Computed values

low-density a-InGaZnO4 (4.75 g/cm³) with interstitial H, Fermi level at the conduction band minimum, against ½H2; r2SCAN (remark: a learned potential made the glass; not checked against measurements); standard deviation over sites of the formation energy (charge +1) 0.25 eV; standard deviation over sites of the formation energy (charge -1, counting only the hydride at -1) 0.34 eV